Calculated properties

Q: What does DFT (LDA) give for a neutral native In interstitial (In_{i}) in In9Sn2Bi (space group P4/mmm, No. 123) (24-atom cell, from the pure elements) (remark: doubtful: it includes the strain energy of another functional's geometry)?
A: The formation energy is 0.47 eV.

Task: estimate the DFT-r2SCAN result for a thin film exposing the (110) face of LaSc2Al3 (about 12 Å thick (on the ordered crystal's own axes), with Ga for the outermost Al).
Answer: work function 3.32 eV

Task: estimate the DFT-r2SCAN result for Sc4Ga2AlBN8 (space group P1, No. 1) (remark: doubtful: the cell and its end members may not have kept one structure).
Answer: energy of mixing from Sc2GaAlN4 and Sc2GaBN4 in the Cm structure 61.30 meV/atom

Task: estimate the DFT-r2SCAN result for Ti substituting for Ta in TaIr5Al4 (space group P4/mmm) (1 in 4) (remark: doubtful).
Answer: substitution energy -0.29 eV

Q: What does DFT-HSE06 give for the (100) surface of LaPtPdAl2 (space group P4/nmm) (6.5 Å film)?
A: The density of states within about 0.2 eV of the Fermi level is 0.455 states/eV per atom.

Q: What does DFT-PBEsol give for a Sb dopant on a S site (Sb_{S}) (site 1 of 6) in Na2In2SiS6 (space group Cc, No. 9) (1 in 24)?
A: The substitution energy is 2.48 eV.

Task: estimate the DFT-r2SCAN result for Ga3B5In4P8As4 (space group C2, No. 5).
Answer: volume 18.6 Å³/atom

Q: What does DFT-HSE06 give for the (110) surface of Zr4CrZn3 (space group P4/mmm) (6.9 Å film) (remark: doubtful: the cells may be in different spin or electronic states, so their differences needn't come from the stated change)?
A: The work function is 4.18 eV.

Q: What does r²SCAN+D3(BJ) give for HfGeSi2O8 (space group Cmm2)?
A: The calculated widest gap near the Fermi level is 3.504 eV and the calculated gap between filled and empty levels is 3.504 eV.

Task: estimate the r²SCAN+D3(BJ) result for PdAu4Ag4 (001) (space group I4/mmm, No. 139) (8.0 Å film) (remark: doubtful: the k-mesh, or the interpolation on it, may be too coarse).
Answer: density of states within about 0.2 eV of the Fermi level 0.292 states/eV per atom

Task: estimate the DFT-PBEsol result for Ba2SnTe3 (space group P-3m1).
Answer: lowest optical phonon at the zone centre (negative if imaginary) 41.95 cm⁻¹

Task: estimate the DFT-r2SCAN result for MgIr2Sn2 (0001) (space group P-3m1, No. 164) (10.8 Å film).
Answer: work function 4.69 eV